DFT results

| Compound | Symmetry | Case | Method | Formation energy from the elements [eV per atom] |
|---|---|---|---|---|
| β-divanadium hydride | No. 12 | - | DFT-r2SCAN | -0.2 |
| monoclinic W2CuK3O8 | No. 15 | spin-unpolarized | DFT-r2SCAN | -2.1 |
| monoclinic V2ZrH3 | No. 9 | - | DFT-r2SCAN | -0.4 |
| wurtzite-derived beryllium silicon nitride | - | - | optB86b-vdW | -1.4 |